DFT results

Pt3Lu [No. 221] (fixed ScPt3 cell) was studied in PBEsol, where its density of electronic states g(E) within roughly 0.2 eV on either side of the Fermi level equals 0.639 states/eV per atom and its Fermi-surface average of v_F equals 4.156 10⁵ m/s.